1. PbGeSiO6 (P2): DFT-PBE (remark: doubtful) hole mass (harmonic mean over directions) 2.999 m_e
2. InSb3S6 (R3m): vdW-DF-C09 hole mass (harmonic mean over directions) 0.423 m_e